Computed values

cubic zinc sulphide, (110) in-plane biaxial strain of -1% by GW (G0W0@HSE06) => calculated band gap 3.9 eV; vs measured: unstrained ZnS (zincblende, F-43m): band gap 3.54 eV (300 K, direct)
Y₂FeZnC (space group P4/mmm), uniaxial strain ε = +3.6% along [110] by AM05 => calculated band gap 0.0 eV
Mn₃Pb (space group Fm3̄m) by r2SCAN (remark: not the ground state) => calculated band gap 0.0 eV
MgZn₂S₃ (space group Cmc2₁) by HSE06 => calculated band gap 3.8 eV
AgCuTlInTe₄ (space group I4̄) by HSE06 => calculated band gap 0.2 eV
NbTiC₂ (space group Pmmn), fixed ZrTiC₂ cell by SG4 => calculated band gap 0.0 eV
In₃NPAs (space group P3m1), P = 1 GPa by HSE06 => calculated band gap 0.0 eV
2H graphite (carbon), sheared by +2.4% between the [112̄0] and [0001] axes by HSE03 => calculated band gap 0.0 eV; vs measured: unstrained C (graphite, P63/mmc): band gap 0.0 eV (0 K)
Sr₂PtSe (space group R3̄m), fixed Ba₂PtSe cell by HSE12s => calculated band gap 1.8 eV
CaLaZnNbO₆ (space group P1) by HSE06 => calculated band gap 5.0 eV
SnHfSi2O8 (space group P2/m) by PBE0 => calculated band gap 4.5 eV
Cu3Au-type TaIr₃, P = 2 GPa by LDA => calculated band gap 0.0 eV
MgNbCu₄ (space group F4̄3m) by LDA => calculated band gap 0.0 eV
zinc-blende aluminium phosphide (space group F4̄3m), uniaxial strain ε = +2% along [110] by mTASK => calculated band gap 2.7 eV; vs measured: unstrained AlP (F-43m): band gap 2.45 eV (300 K)
SnMgSe₂ (space group P6₃mc) by sX-LDA => calculated band gap 1.1 eV
antimony sulfobromide (space group C2/m), P = 2 GPa by HSE06+D3 => calculated band gap 2.0 eV; vs measured: SbSBr (Pnma) at ambient pressure: band gap 2.2 eV (single crystal, photoconductivity spectrum)
Sr₂Hf₃S₈ (space group C2/m) by M08-HX => calculated band gap 4.9 eV
MnZn3Se4 (space group P-42m) by HSE06 => calculated band gap 2.5 eV
CsLiSe (space group P-6m2) by PBEsol+D3(BJ) => calculated band gap 2.3 eV
thiophosphoryl trifluoride (space group Pmn2₁), P = 1 GPa by LDA => calculated band gap 4.1 eV
RbK₃Ag₄Se₄ (space group I4mm) by HLE17 => calculated band gap 1.6 eV
wurtzite zinc(II) selenide (space group P6₃mc), P = 1 GPa by LDA => calculated band gap 1.3 eV; vs measured: ZnSe (wurtzite, P63mc) at ambient pressure: band gap 2.8 eV (300 K, direct)
AgLi2LaP2 (space group P-3m1), -3% uniaxial strain along [0001] by evGW0@r²SCAN => calculated band gap 0.7 eV
rhombohedral barium bismuthate, uniaxial strain ε = +1.6% along [0001] by PBEsol (remark: doubtful: the gap is so narrow that the bands may be crossed or inverted) => calculated band gap 0.1 eV
copper(III) fluoride (space group P6₃22), (101̄0) in-plane biaxial strain of -1% by optB86b-vdW => calculated band gap 0.0 eV
BaAu₂HfSe₃S (space group P1) by DD-RSH-CAM => calculated band gap 1.8 eV
ScRuZn₂ (space group I4/mmm) by rev-vdW-DF2 => calculated band gap 0.0 eV
Sc₂S₂Te (space group Immm), (100) in-plane biaxial strain of +1.5% by M08-HX => calculated band gap 3.8 eV
Sr₂CdO₃ (space group Immm) by GW (G0W0@r²SCAN) => calculated band gap 3.3 eV
strontium peroxide (space group Immm), P = 5 GPa by HSE06 => calculated band gap 4.4 eV
La₂ZrScGe₂ (space group Immm), P = 4 GPa by BEEF-vdW => calculated band gap 0.0 eV
CdSiF₆ (space group R3̄), (101̄0) in-plane biaxial strain of -1% by DD-PBE0 => calculated band gap 11.4 eV